Calculated properties

When Al substituting for Zn (next to 2 Se and 2 Te) in Zn4SSe2Te in Amm2 (1 in 16) is calculated with r²SCAN+D3(BJ)-ATM+SOC, the theoretical max. energy gap near EF is 1.161 eV and the theoretical E_gap (HOMO-LUMO) is 0.000 eV.
When substitutional Se on the Ni site in orthorhombic BaNiO₂ in #63 (1 out of 8) is calculated with HSE12s, the theoretical max. energy gap near EF is 3.463 eV and the theoretical E_gap (HOMO-LUMO) is 3.463 eV.